First-principles data

* C5H5NCl2 in P2_1/m: DFT-HSE06 computed E_gap 3.99 eV
* intermetallic SrSn2Bi in P4/mmm: r²SCAN+rVV10 5s orbital population per Sn atom (occupied states) 1.7, normalized first moment of the occupied Sn 5s projected density of states about EF -6.88 eV, 5p orbital population per Sn atom (occupied states) 2.6, normalized first moment of the occupied Sn 5p projected density of states about EF -2.54 eV, 6s orbital population per Bi atom (occupied states) 1.9, normalized first moment of the occupied Bi 6s projected density of states about EF -10.98 eV
* intermetallic CuAu2Sn4 in C2/m: DFT-r2SCAN ΔEf -0.07 eV/atom
* Ba4YMn3O12 in R-3m: r²SCAN+U magnetization M 0.00 μB per atom
* Ba4P2O in I4mm: r²SCAN+rVV10 5p orbital population per Ba atom (occupied states) 5.9, occupied Ba 5p band center relative to the valence band maximum -13.08 eV, 3p orbital population per P atom (occupied states) 4.8, occupied P 3p band center relative to the valence band maximum -0.85 eV, 2p orbital population per O atom (occupied states) 5.3, occupied O 2p band center relative to the valence band maximum -2.87 eV
* thallium yttrium tin sulfide Tl3Y3SnS8 in R-3m: r²SCAN+rVV10 shifted to the HSE06 gap long-wavelength limit of the optical refractive index n∞ 2.51, optical dielectric constant 6.31, index of refraction n for 589 nm light 2.68, zero-frequency electronic birefringence Δn(0) 0.028, birefringence Δn at 589 nm 0.035, absorption threshold for vertical transitions at α = 1 μm⁻¹ 1.71 eV
* yttrium zirconium gallium nitride Y2ZrGaN in P4/mmm: DFT-r2SCAN ε″ (interband, 3 eV) 12, ε″ (interband, 5 eV) 7.5
* TlV2O4(IO3)3 in Ima2: DFT-r2SCAN avg. Bader charge (Tl) 0.89 e, avg. Bader charge (V) 2.34 e, avg. Bader charge (I) 2.73 e, avg. Bader charge (O) -1.06 e
* strontium yttrium rhodium oxide Sr2YRhO6 in P2_1/c: DFT-r2SCAN shear modulus 60.5 GPa, Young's modulus 160 GPa, Poisson's ratio σ 0.32, crystal density 5.65 g cm⁻³, bulk modulus B 148 GPa, elastic anisotropy (universal index) 0.25
* ordered Ge0.5Si0.5 in C2/m: DFT-r2SCAN elastic stiffness constant C11 138 GPa, elastic stiffness constant C12 44.3 GPa, elastic stiffness constant C13 52.5 GPa, elastic stiffness constant C22 169 GPa, elastic stiffness constant C23 25.4 GPa, elastic stiffness constant C33 168 GPa
* thallium bismuth cadmium chloride TlBiCdCl6 in P-31c: r²SCAN+rVV10 Vzz(Cd) -0.153 ×10²¹ V/m², EFG asymmetry parameter η at the Cd site 0.00, Vzz(Cl) -8.55 ×10²¹ V/m², EFG asymmetry parameter η at the Cl site 0.56, Cl quadrupolar coupling constant CQ (absolute value) 16.9 MHz, max. NQR freq. (Cl) 8.87 MHz
* potassium neptunium oxide K2Np2O7 in Imma: r²SCAN+U magnetization M 0.00 μB per atom
* KBi(NO3)Cl3 in P21/c: r²SCAN+SOC valence-band spin splitting Δv 0.00 meV, VB spin-splitting coefficient α 0.00 eV Å, spin-orbit-induced spin splitting in the conduction band 0.00 meV, k-linear conduction-band spin-splitting coefficient 0.00 eV Å
* KCu3O2(AsO4)2 in C2/m: DFT-r2SCAN ratio of bulk to shear moduli (K/G) 2.70, longitudinal sound velocity vL 4.23 km s⁻¹, transverse elastic wave velocity vt 2.11 km s⁻¹, Debye velocity 2.37 km s⁻¹, θD 299 K, glass limit of κ_lat 0.84 W/(m·K)
* CsSrNpCl6 in P-31c: r²SCAN+rVV10 cell volume per atom 37.4 A^3/atom
* rubidium lead chloride Rb3PbCl5 in Pnma: r²SCAN+rVV10 shortest Pb–Cl bond length 2.76 Å, shortest Rb–Cl bond length 3.19 Å
* KNaAgP in P21/m: r²SCAN+rVV10 me* along b 0.14 m₀, effective electron mass at 9° to the c direction 0.68 m₀, me* at 9° from the (100) plane normal 0.84 m₀
* Ni3(SeO3)3·H2O in P-1: r²SCAN+U shortest H–O bond length 0.97 Å, shortest Se–O bond length 1.67 Å, shortest Ni–O bond length 1.99 Å
* intermetallic W2Ir3Ga in P4/mmm: DFT-r2SCAN 5d orbital population per W atom (occupied states) 4.9, normalized first moment of the occupied W 5d projected density of states about EF -3.46 eV, 5d orbital population per Ir atom (occupied states) 7.9, normalized first moment of the occupied Ir 5d projected density of states about EF -3.74 eV, 4s orbital population per Ga atom (occupied states) 1.0, normalized first moment of the occupied Ga 4s projected density of states about EF -8.48 eV
* lanthanum hafnium tantalum nitride LaHfTaN3 in P2_1/m: DFT-r2SCAN total DOS at the Fermi energy calculated with SOC 0.28 per eV per atom, SOC-corrected cohesive energy 6.89 eV/atom
* francium strontium niobium oxide Fr2SrNb2O7 in C2/m: DFT-r2SCAN E above hull 9 meV/atom, crystal density 6.73 g cm⁻³, ΔHf (incl. SOC) -2.801 eV/atom
* orthorhombic silver indium selenide: r²SCAN+rVV10 shifted to the HSE06 gap computed absorption threshold measured from the band-gap energy 0.07 eV, absorption threshold for vertical transitions at α = 10 μm⁻¹ 2.51 eV, linear absorption coefficient (direct transitions, 589 nm) 7.6 per μm, ideal PCE at 0.5 μm absorber thickness (direct transitions only) 30.0 %
* Sn4Te3S in R-3m: r²SCAN+rVV10 Vzz(S) -3.98 ×10²¹ V/m², EFG asymmetry parameter η at the S site 0.00, S quadrupolar coupling constant CQ (absolute value) 6.67 MHz, max. NQR freq. (S) 3.34 MHz
* Li2Co(CO3)2 in P2_1/c: r²SCAN+U ΔEf -1.78 eV/atom
* intermetallic Sr4Tl3Pb in I4/mmm: DFT-r2SCAN total DOS at the Fermi energy calculated with SOC 0.51 per eV per atom
* Pd4Te3Se2 in C2/m: DFT-r2SCAN ΔEf -0.29 eV/atom
* intermetallic Zr6TaRh5 in Immm: DFT-r2SCAN electronic DOS at the Fermi energy 0.76 per eV per atom
* Rb3OI in P6_3/mmc: r²SCAN+rVV10 electron effective mass m* 0.35 m₀
* lanthanum zinc germanide La3Zn2Ge2 in Immm: DFT-r2SCAN (remark: metallic, and in good metals electrons carry most of the heat) ratio of bulk to shear moduli (K/G) 1.58, longitudinal sound velocity vL 4.31 km s⁻¹, transverse elastic wave velocity vt 2.52 km s⁻¹, Debye velocity 2.80 km s⁻¹, θD 283 K, glass limit of κ_lat 0.60 W/(m·K)
* intermetallic Zr2Ni3In5 in Cmc2_1: DFT-r2SCAN zirconium 4d density of states at the Fermi energy per eV per zirconium atom 0.81, nickel 3d density of states at the Fermi energy per eV per nickel atom 0.35, indium 5s density of states at the Fermi energy per eV per indium atom 0.028, indium 5p density of states at the Fermi energy per eV per indium atom 0.22
* intermetallic Nb2FeRh9 in P4/mmm: DFT-r2SCAN Fe atomic magnetic moment μ(Fe) 3.44 μB
* ordered Hf0.5Zr0.5Pd3 in P6_3/mmc: DFT-r2SCAN resistivity × MFP, worst axis 43.4 ×10⁻¹⁶ Ω m²